Calculated properties

Within r2SCAN+rVV10, Ag2CdZn3Ga2S8 (P1) is found to have a shear modulus of 25 GPa and a Young's modulus (Y) of 66 GPa.
Within DFT-r2SCAN, MnNi15Ge4 (P4/mmm) is found to have a shear modulus of 98 GPa and a Young's modulus (Y) of 255 GPa.
Within DFT-r2SCAN, orthorhombic Zr₃BeO (Cmcm) is found to have a shear modulus of 80 GPa and a Young's modulus (Y) of 201 GPa.
Ta2Pd3Se8 (Pbam) was studied in DFT-r2SCAN, where its shear modulus equals 17 GPa and its Young's modulus (Y) equals 42 GPa.